DFT results

orthorhombic CoCs$_2$SiO$_4$ (space group Cmc2$_1$, no. 36) was studied in r2SCAN+U, where its single-crystal elastic constant C11 equals 104 GPa, its single-crystal elastic constant C12 equals 27.0 GPa, its single-crystal elastic constant C13 equals 21.7 GPa, its single-crystal elastic constant C22 equals 45.4 GPa, its single-crystal elastic constant C23 equals 27.5 GPa and its single-crystal elastic constant C33 equals 69.0 GPa. Within r²SCAN, BaAg4Cu3F12 (space group Im-3) is found to have an electron effective mass for density of states calculations of 7.4 m_e, a 300 K effective density of conduction-band states N$_C$ of 5.1e+20 cm⁻³, a ΔE to next CB (same spin) of 0.00 eV, a separation between E$_c$↑ and E$_c$↓ of 0.72 eV, a hole effective mass m$_p$* of 2.6 m_e and a hole DOS mass m$_{dh}$ of 4.2 m_e. C7H6FNS (space group P-1) was studied in r2SCAN+rVV10, where its electron effective mass for density of states calculations equals 5.2 m_e, its 300 K effective density of conduction-band states N$_C$ equals 3e+20 cm⁻³, its splitting between the lowest and second-lowest conduction bands equals 0.06 eV, its hole effective mass m$_p$* equals 2.0 m_e, its hole DOS mass m$_{dh}$ equals 2.8 m_e and its effective density of states at the valence band edge at room temperature equals 1.2e+20 cm⁻³. tetragonal ScAuBa$_2$O$_4$ (space group P4/mmm, no. 123) was studied in r²SCAN, where its electron effective mass for density of states calculations equals 2.3 m_e, its 300 K effective density of conduction-band states N$_C$ equals 9e+19 cm⁻³, its splitting between the lowest and second-lowest conduction bands equals 1.75 eV, its hole effective mass m$_p$* equals 1.8 m_e, its hole DOS mass m$_{dh}$ equals 3.3 m_e and its effective density of states at the valence band edge at room temperature equals 1.5e+20 cm⁻³. Sc4AsTe3 (space group Cmmm) was studied in r²SCAN, where its V$_{zz}$ at the As nucleus equals -1.05 ×10²¹ V/m², its EFG asymmetry parameter η at the As site equals 0.30, its magnitude of the As quadrupole coupling constant equals 7.88 MHz and its highest zero-field quadrupole resonance frequency of the As nuclei equals 4.00 MHz. Within r²SCAN, tetragonal AlCuLa$_6$ (space group I4/mmm, no. 139) is found to have a ρλ along the worst axis of 34.4 ×10⁻¹⁶ Ω m². orthorhombic EuLiGe$_2$ (space group Pnma, no. 62) was studied in r²SCAN, where its V$_{zz}$ at the Li nucleus equals -0.05 ×10²¹ V/m², its EFG asymmetry parameter η at the Li site equals 0.64, its magnitude of the Li quadrupole coupling constant equals 0.050 MHz, its highest zero-field quadrupole resonance frequency of the Li nuclei equals 0.027 MHz, its V$_{zz}$ at the Eu nucleus equals 8.35 ×10²¹ V/m² and its EFG asymmetry parameter η at the Eu site equals 0.89. Cs3PrTm2Se6 (space group C2/m) was studied in r2SCAN+rVV10, where its electron effective mass for density of states calculations equals 1.2 m_e, its 300 K effective density of conduction-band states N$_C$ equals 3.2e+19 cm⁻³, its splitting between the lowest and second-lowest conduction bands equals 0.49 eV, its hole effective mass m$_p$* equals 0.78 m_e, its hole DOS mass m$_{dh}$ equals 1.5 m_e and its effective density of states at the valence band edge at room temperature equals 4.4e+19 cm⁻³.